amorphous MoO3 with 4.1 OH per nm² (a model of molybdenum's native oxide), carrying the product of Ru(dmbd)(CO)3 → Ru(dmbd)(CO)2* + CO, reaction Ru(dmbd)(CO)2* + H2 → Ru(dmbd)(CO)(H2)* + CO, 10 Pa gas pressure, 1.46 nm² cell; transition-state theory on optB88-vdW//r²SCAN+rVV10 (remark: not checked against measurements; from a constrained structure, not a true saddle; its electronic state is in doubt; one patch of a glass that a learned potential made; the precursor's own reaction is doubtful; with estimated vibrations); log10 of the surface reaction rate constant relative to the adsorbed state, k in s⁻¹, T = 250 °C: 2.2
bare W(110), reaction SiH3(NSi2H6) → SiH3(NSi2H6)* (between the inhibitors) at a full inhibitor layer of aniline (bound by aniline → C6H6N* + ½ H2; 2.7 per nm²), 1.48 nm² cell, gas at 10 Pa; transition-state theory on optB88-vdW//r²SCAN+rVV10 (remark: not checked against measurements; from a constrained structure, not a true saddle; the inhibitors move aside, over an unknown barrier; the top may be a constrained point on the way into the layer; with estimated vibrations); log10 of the surface reaction rate constant relative to the adsorbed state, k in s⁻¹, T = 250 °C: 8.5
amorphous Ta2O5 film surface with an areal OH density of 4.7/nm², reaction O-[C5H13O2Si]* + MoCl5 → O-MoCl4* + [C5H13O2Si]Cl at a full inhibitor layer of trimethoxy(propyl)silane (bound by Si(nPr)(OMe)3 + H* → SiC5H13O2* + CH4O; 1.6 per nm²), less one molecule per cell,, 10 Pa gas pressure, 1.27 nm² cell; transition-state theory on optB88-vdW//r²SCAN+rVV10 (remark: not checked against measurements; a higher saddle may lie on the way; from a constrained structure, not a true saddle; one patch of a glass that a learned potential made; the slab has a lower form; with estimated vibrations); log10 of the surface reaction rate constant relative to the adsorbed state, k in s⁻¹, T = 400 °C: -9.8
bare TiN(100), reaction [C4H10Si]H* + MoO2Cl2 → [C4H10Si]MoO2Cl* + HCl at a full inhibitor layer of butylsilane (bound by SiH3(nBu) → SiC4H11* + ½ H2; 5.6 per nm²), 1.78 nm² cell, gas at 10 Pa; transition-state theory on rev-vdW-DF2//r²SCAN+rVV10 (remark: not checked against measurements; from a constrained structure, not a true saddle; the reference layer relaxed to a lower form; the top may be a constrained point on the way into the layer; with estimated vibrations); log10 of the surface reaction rate constant relative to the adsorbed state, k in s⁻¹, T = 400 °C: -12.2
amorphous Si3N4 surface with 4.3 F atoms and 4.3 NH groups per nm², reaction Hf(MeCp)2Me(OMe) → Hf(MeCp)2(OMe)* + Me* (opening one of the surface's Si-N bonds; Hf(MeCp)2Me(OMe) = methoxo(methyl)bis(methylcyclopentadienyl)hafnium), 10 Pa gas pressure, 1.16 nm² cell; transition-state theory on rev-vdW-DF2//r²SCAN+rVV10 (remark: this method missed its lab check on sticking probabilities; its edge-sharing tetrahedra may be unusually reactive; one patch of a glass that a learned potential made; the saddle may be that of another motion; the slab has a lower form; with estimated vibrations); log10 of the surface reaction rate constant relative to the adsorbed state, k in s⁻¹, T = 250 °C: -1.0
amorphous HfO2 film surface with an areal OH density of 6.7/nm², reaction MoCl5 → MoCl4* + Cl* at a full inhibitor layer of acetylacetone (enol) (bound by Hacac + OH* → C5H7O2* + H2O; 3.3 per nm²), 10 Pa gas pressure, 1.19 nm² cell; transition-state theory on HSE06-D3(BJ)//r²SCAN+rVV10 (remark: not checked against measurements; an electron may have moved between the precursor and the surface; from a constrained structure, not a true saddle; its electronic state is in doubt; one patch of a glass that a learned potential made; the adsorbed precursor is ionized, so this holds only at about one per cell; the top may be a constrained point on the way into the layer; the top of the way in, as none of the reaction's own was located; with estimated vibrations); log10 of the surface reaction rate constant relative to the adsorbed state, k in s⁻¹, T = 400 °C: -4.5
amorphous SiO2 film surface with an areal OH density of 4.1/nm², reaction O-H* + Ta(NtBu)(NMe2)3 → O-Ta(NHtBu)(NMe2)3* (Ta(NtBu)(NMe2)3 = (tert-butylimido)tris(dimethylamido)tantalum) at a full inhibitor layer of (dimethylamino)trimethylsilane (bound by SiMe3(NMe2) + H* → SiC3H9* + C2H7N; 2.8 per nm²), 10 Pa gas pressure, 1.45 nm² cell; transition-state theory on rev-vdW-DF2//r²SCAN+rVV10 (remark: not checked against measurements; one patch of a glass that a learned potential made; the slab has a lower form; with estimated vibrations); log10 of the surface reaction rate constant relative to the adsorbed state, k in s⁻¹, T = 250 °C: -13.5
bare ruthenium(0001), reaction TiBr4 → TiBr4* (between the inhibitors) at a full inhibitor layer of butanethiol (bound by BuSH → C4H9S* + ½ H2; 5.7 per nm²), less one molecule per cell,, 10 Pa gas pressure, 1.57 nm² cell; transition-state theory on optB88-vdW//r²SCAN+rVV10 (remark: not checked against measurements; from a constrained structure, not a true saddle; the adsorbed precursor is ionized, so this holds only at about one per cell; the inhibitors move aside, over an unknown barrier; the top may be a constrained point on the way into the layer; with estimated vibrations); log10 of the surface reaction rate constant relative to the adsorbed state, k in s⁻¹, T = 400 °C: 2.4
hydroxylated rutile SnO2(110) carrying 4.7 terminal OH per nm² and 4.7 bridging OH per nm², reaction O-[C3H9Si]* + MoCl5 → O-MoCl4* + [C3H9Si]Cl at a full inhibitor layer of (dimethylamino)trimethylsilane (bound by SiMe3(NMe2) + H* → SiC3H9* + C2H7N; 2.3 per nm²), 10 Pa gas pressure, 1.29 nm² cell; transition-state theory on optB88-vdW//r²SCAN+rVV10 (remark: not checked against measurements; from a constrained structure, not a true saddle; sensitive to the slab's thickness; with estimated vibrations); log10 of the surface reaction rate constant relative to the adsorbed state, k in s⁻¹, T = 400 °C: -11.2
wurtzite-type CoO(0001) surface with a bridging OH coverage of 5.7 nm⁻² (model of the native oxide of Co), reaction O-H* + Ru(tmm)(CO)3 → O-Ru(CO)3(tmm·H)* (Ru(tmm)(CO)3 = tricarbonyl(trimethylenemethane)ruthenium) at a full inhibitor layer of (dimethylamino)trimethylsilane (bound by SiMe3(NMe2) + H* → SiC3H9* + C2H7N; 2.8 per nm²), less one molecule per cell,, 10 Pa gas pressure, 1.40 nm² cell; transition-state theory on optB88-vdW//r²SCAN+rVV10 (remark: not checked against measurements; this method nearly closes the oxide's gap; with estimated vibrations); log10 of the surface reaction rate constant relative to the adsorbed state, k in s⁻¹, T = 250 °C: -1.7
OH/H2O-terminated GaN(0001), with OH on 3/4 and H2O on 1/4 of the topmost Ga atoms, reaction MoF6 → MoF5* + F*, 10 Pa gas pressure, 1.05 nm² cell; transition-state theory on ωB97M-V//r²SCAN+rVV10 (remark: r2SCAN+rVV10 missed its lab check on sticking probabilities; includes a surface proton's move; other bonds change too; the polar slab has an unscreened field; the saddle may be that of another motion; the slab has a lower form; with estimated vibrations); log10 of the surface reaction rate constant relative to the adsorbed state, k in s⁻¹, T = 250 °C: 1.1
amorphous Al2O3 film surface with an areal OH density of 7.2/nm², reaction MoCl5 → MoCl4* + Cl* at a full inhibitor layer of phenylphosphonic acid (bound by PhPO3H2 + OH* → PC6H6O3* + H2O; 3.6 per nm²), 10 Pa gas pressure, 1.11 nm² cell; transition-state theory on HSE06-D3(BJ)//r²SCAN+rVV10 (remark: not checked against measurements; a higher saddle may lie on the way; an unconfirmed saddle; one patch of a glass that a learned potential made; the slab has a lower form; with estimated vibrations); log10 of the surface reaction rate constant relative to the adsorbed state, k in s⁻¹, T = 400 °C: -11.6
bare NiAl(110), reaction MoO2Cl2 → MoO2Cl* + Cl* at a full inhibitor layer of aniline (bound by aniline → C6H6N* + ½ H2; 4.3 per nm²), 0.92 nm² cell, gas at 10 Pa; transition-state theory on optB88-vdW//r²SCAN+rVV10 (remark: not checked against measurements; from a constrained structure, not a true saddle; the inhibitors move aside, over an unknown barrier; the top may be a constrained point on the way into the layer; with estimated vibrations); log10 of the surface reaction rate constant relative to the adsorbed state, k in s⁻¹, T = 400 °C: -0.4
bare WC(0001), ending in W, reaction HfCp(NMe2)3 → Hf(C5H5)(NMe2)2* + NMe2* (HfCp(NMe2)3 = (cyclopentadienyl)tris(dimethylamido)hafnium), 0.88 nm² cell, gas at 10 Pa; transition-state theory on optB88-vdW//r²SCAN+rVV10 (remark: r2SCAN+rVV10 missed its lab check on sticking probabilities; crowded by its periodic images; with estimated vibrations); log10 of the surface reaction rate constant relative to the adsorbed state, k in s⁻¹, T = 250 °C: 4.1
bare copper(100), reaction Hf(NMe2)4 → Hf(NMe2)3* + NMe2* (Hf(NMe2)4 = tetrakis(dimethylamido)hafnium) at a full inhibitor layer of butanethiol (bound by BuSH → C4H9S* + ½ H2; 5.9 per nm²), 10 Pa gas pressure, 1.01 nm² cell; transition-state theory on rev-vdW-DF2//r²SCAN+rVV10 (remark: not checked against measurements; a surface atom is drawn up, over an unknown barrier; from a constrained structure, not a true saddle; its electronic state is in doubt; with estimated vibrations); log10 of the surface reaction rate constant relative to the adsorbed state, k in s⁻¹, T = 250 °C: -26.5
bare cubic TaN(100), distorted, reaction [C4H12NSi]* + Ta(NMe2)5 → NMe2* + [C4H12NSi]Ta(NMe2)4* (Ta(NMe2)5 = pentakis(dimethylamido)tantalum) at a full inhibitor layer of bis(dimethylamino)dimethylsilane (bound by SiMe2(NMe2)2 → SiC4H12N* + C2H6N*; 1.3 per nm²), 1.54 nm² cell, gas at 10 Pa; transition-state theory on rev-vdW-DF2//r²SCAN+rVV10 (remark: not checked against measurements; from a constrained structure, not a true saddle; its electronic state is in doubt; the ideal slab's distortion is peculiar to this cell; with estimated vibrations); log10 of the surface reaction rate constant relative to the adsorbed state, k in s⁻¹, T = 250 °C: -44.7
amorphous WO3 with 4.1 OH per nm² (a model of tungsten's native oxide), carrying the product of Mo(PhEt)2 → Mo(PhEt)* + PhEt, reaction Mo(PhEt)* + H2 → MoH(PhEt)* + H* (with that H on an atom that held the fragment), 10 Pa gas pressure, 1.46 nm² cell; transition-state theory on optB88-vdW//r²SCAN+rVV10 (remark: not checked against measurements; a higher saddle may lie on the way; a lower path may exist; a spin crossing wasn't calculated; one patch of a glass that a learned potential made; the precursor's own reaction is doubtful; with estimated vibrations); log10 of the surface reaction rate constant relative to the adsorbed state, k in s⁻¹, T = 250 °C: 3.6
bare cobalt(0001), reaction MoO2Cl2 → MoO2Cl* + Cl* at a full inhibitor layer of butylphosphonic acid (bound by BuPO3H2 → PC4H10O3* + ½ H2; 5.4 per nm²), 10 Pa gas pressure, 1.47 nm² cell; transition-state theory on optB88-vdW//r²SCAN+rVV10 (remark: not checked against measurements; from a constrained structure, not a true saddle; the inhibitors move aside, over an unknown barrier; the top may be a constrained point on the way into the layer; with estimated vibrations); log10 of the surface reaction rate constant relative to the adsorbed state, k in s⁻¹, T = 400 °C: -16.1
bare Mo(110), reaction [C6H5N]H* + Mo(MeCp)(CO)2(NO) → [C6H5N]Mo(CO)2(NO)* + MeCpH (Mo(MeCp)(CO)2(NO) = dicarbonyl(methylcyclopentadienyl)(nitrosyl)molybdenum) at a full inhibitor layer of aniline (bound by aniline → C6H6N* + ½ H2; 2.6 per nm²), 1.54 nm² cell, gas at 10 Pa; transition-state theory on rev-vdW-DF2//r²SCAN+rVV10 (remark: not checked against measurements; an upper limit; from a constrained structure, not a true saddle; the true top may be higher; with estimated vibrations); log10 of the surface reaction rate constant relative to the adsorbed state, k in s⁻¹, T = 250 °C: -15.5
bare Pt(111), reaction Ru(tmm)(CO)3 → C7H5O3Ru* + H* (by C-H scission; Ru(tmm)(CO)3 = tricarbonyl(trimethylenemethane)ruthenium) at a full inhibitor layer of butylphosphonic acid (bound by BuPO3H2 → PC4H10O3* + ½ H2; 4.8 per nm²), 1.67 nm² cell, gas at 10 Pa; transition-state theory on rev-vdW-DF2//r²SCAN+rVV10 (remark: not checked against measurements; from a constrained structure, not a true saddle; with estimated vibrations); log10 of the surface reaction rate constant relative to the adsorbed state, k in s⁻¹, T = 250 °C: -43.9
disordered RuO2 layer on Ru(0001), with 3.8 OH per nm² (a model of ruthenium's native oxide), reaction HfCp(OMe)3 → Hf(C5H5)(OMe)2* + OMe* (HfCp(OMe)3 = (cyclopentadienyl)trimethoxohafnium), 1.57 nm² cell, gas at 10 Pa; transition-state theory on rev-vdW-DF2//r²SCAN+rVV10 (remark: this method missed its lab check on sticking probabilities; includes a change of the surface's moments; includes a rearrangement of the surface; its electronic state is in doubt; one patch of a glass that a learned potential made; the saddle may be that of another motion; with estimated vibrations); log10 of the surface reaction rate constant relative to the adsorbed state, k in s⁻¹, T = 250 °C: -1.9
wurtzite ZnO(0001) surface hydroxylated with 5.6 OH/nm² at bridging sites, reaction Hf(NEtMe)4 → Hf(NEtMe)3* + NEtMe* (with further changes of bonds; Hf(NEtMe)4 = tetrakis(ethylmethylamido)hafnium), 10 Pa gas pressure, 1.08 nm² cell; transition-state theory on optB88-vdW//r²SCAN+rVV10 (remark: r2SCAN+rVV10 missed its lab check on sticking probabilities; crowded by its periodic images; includes a rearrangement of the surface; the polar slab has an unscreened field); log10 of the surface reaction rate constant relative to the adsorbed state, k in s⁻¹, T = 250 °C: 6.9
Ge(100)-(2×1):H with one H per dimer atom, reaction Ge-H* + MoOCl4 → Ge-(MoOCl4·H)*, 10 Pa gas pressure, 1.28 nm² cell; transition-state theory on HSE06-D3(BJ)//r²SCAN+rVV10 (remark: r2SCAN+rVV10 missed its lab check on sticking probabilities; a higher saddle may lie on the way; an electron probably moves on adsorption; its electronic state is in doubt; with estimated vibrations); log10 of the surface reaction rate constant relative to the adsorbed state, k in s⁻¹, T = 250 °C: 1.5